- heavily manganese-doped β-Ga₂O₃ (C2/m) with dopants occupying 8.33% of the gallium sites (3.2×10²¹ atoms/cm³), charge-neutral periodic doping, site bonded to 6 oxygen atoms, cell fixed to the undoped r2SCAN lattice, dopant site symmetry m, no spin-orbit interaction: TASK on r²SCAN geometries (remark: not checked against measurements; another form is close in energy, and other methods may prefer it) calculated band center of the lowest spin-majority impurity band in the band gap, measured from the valence band maximum 1.68 eV, calculated bottom of the lowest-lying majority-spin impurity band within the bandgap, relative to the VBM 1.50 eV, calculated top of the lowest majority-spin impurity-derived gap band above E_v 1.87 eV, occupancy of the lowest majority-spin impurity band in the band gap 100 %, Mn character of the lowest majority spin in-gap impurity band 56 %, Mn-neighbor share of the lowest majority-spin in-gap impurity band 37 %
- InGaZnO₄ (R3m) containing 1.4×10²¹ cm⁻³ of Re_Zn defects (11.1% of Zn sites), structure with Ga and Zn occupying different layers, periodically repeated neutral dopant, undoped r2SCAN lattice parameters, site symmetry 1, scalar-relativistic: HSE06 on r²SCAN geometries (remark: not checked against measurements; another form is close in energy, and other methods may prefer it) calculated band center of the lowest spin-majority impurity band in the band gap, measured from the valence band maximum 1.23 eV, calculated bottom of the lowest-lying majority-spin impurity band within the bandgap, relative to the VBM 1.23 eV, calculated top of the lowest majority-spin impurity-derived gap band above E_v 1.25 eV, occupancy of the lowest majority-spin impurity band in the band gap 100 %, Re character of the lowest majority spin in-gap impurity band 69 %, Re-neighbor share of the lowest majority-spin in-gap impurity band 17 %